Simulation summary

We ran DFT-r2SCAN on Bi at the Σ17 (530)[001] symmetric tilt grain boundary in bcc Mo (substituting for Mo 3.0 Å from the boundary plane, one solute atom per 0.87 nm²) (remark: this method missed its lab check) and found that its ΔE_seg (bulk Mo substitutional reference, negative = exothermic segregation) is -0.97 eV.